Simulation summary

1. Sc2Ir (space group I4/mcm): r2SCAN meta-GGA energy of formation -0.83 eV per atom
2. Zn2BeMoN4 (space group I-4): r²SCAN+rVV10 net moment 0.00 μB per atom
3. BiCoS3 (space group Pnma): r²SCAN with spin-orbit coupling spin splitting at the valence edge in r2SCAN 0.000 meV, Rashba coefficient of the valence edge in r2SCAN 0.00 eV Å, spin splitting at the conduction edge in r2SCAN 0.000 meV, Rashba coefficient of the conduction edge in r2SCAN 0.00 eV Å, valley splitting of the valence edge in r2SCAN 0.000 meV
4. YNiAs (space group P63/mmc): r2SCAN meta-GGA density 6.80 g/cm³, energy above competing phases 47 meV/atom, cohesive energy 5.05 eV/atom, states at Fermi level 0.44 per eV per atom
5. Eu5SiO4Cl6 (space group C2/c): r2SCAN meta-GGA net moment 2.19 μB per atom
6. Li3Mn4As4 (space group P-42m): r2SCAN meta-GGA largest atomic moment 4.11 μB, magnetisation 0.50 T, size of the spin polarisation at Fermi level 100 %, lead of parallel spins over the best other order -254.5 meV per magnetic atom
7. LiCrVF6 (space group P-31c): r²SCAN+rVV10 volume 10.6 Å³ per atom
8. Li2ZnV3O8 (space group R3): r²SCAN+U (remark: the magnetic order is undecided) largest atomic moment 0.76 μB, magnetisation 0.25 T, lead of parallel spins over the best other order 0.0 meV per magnetic atom
9. Sr2As2O2Se3 (space group C2): HSE06 hybrid DFT calculated band gap 2.02 eV
10. Gd2FeC2Br (space group Amm2): r²SCAN+rVV10 net moment 0.00 μB per atom
11. O3-sodium cobalt oxide: HSE06 hybrid DFT calculated least direct gap 4.23 eV
12. cristobalite-type boron orthophosphate (space group I-4): r2SCAN meta-GGA calculated least direct gap 8.47 eV